crystal & space group & case & method & result \\
\hline
monoclinic HfLu$_{4}$Ge$_{2}$O$_{12}$ & C2/m, no. 12 & - & HSE & volume 11.7 Å³ per atom \\
Ta2VO6 & P42/mnm & double counting: following, bands: r2scan, kelvin: 600, wavelength: 633 & r2SCAN+DMFT at 600 K with no U on the anions, paramagnetic, at long wavelengths & long-wave refractive index by DMFT 2.29 \\
Mo3Pd4 & R-3 & - & r²SCAN & spin polarisation of the current, negative for the minority spin 0.00 %; lowest plasma frequency of any direction 2.70 eV; highest plasma frequency of any direction 2.81 eV; resistivity times mean free path 14.8 10⁻¹⁶ Ω m²; resistivity times mean free path, along the best axis 14.1 10⁻¹⁶ Ω m²; resistivity times mean free path, along the worst axis 15.1 10⁻¹⁶ Ω m² \\
GeAsTe3 & R-3 & temperature: 600, bands: hse06, carriers: holes, doping: 19 & r2SCAN's bands fitted to HSE06's (with spin-orbit coupling) & band gap of the bands used, in HSE06 with spin-orbit coupling 1.40 eV \\